First-principles data

* CrNiV2 (P4/mmm): r²SCAN optical dielectric constant (real part, 633 nm) 8.1, imaginary dielectric function ε2(633 nm) 23
* Se4Sn3 (R-3m): r²SCAN+rVV10 optical dielectric constant (real part, 633 nm) 16, imaginary dielectric function ε2(633 nm) 4.8